Computed values

formula & symmetry & system & theory & E(ε) − E(0) [meV/atom] & uniaxial tensile stress (negative in compression) [GPa] \\
\hline
VPt3 & Pm-3m & -3% uniaxial strain along [001] & MEAM (force field) & 8.093 & -7.252 \\